Computed values

- Si (elemental silicon) (Fd-3m, No. 227), (111) cleavage with P replacing Si atoms at the fracture plane, 7.8 P atoms/nm² (1 per primitive in-plane cell), charge-neutral supercell, cleavage plane between atomic layers 2.36 Å apart, P in the crystal prior to cleavage: r2SCAN meta-GGA (remark: estimated from the stress that remains) expansion normal to the sheet -0.44 Å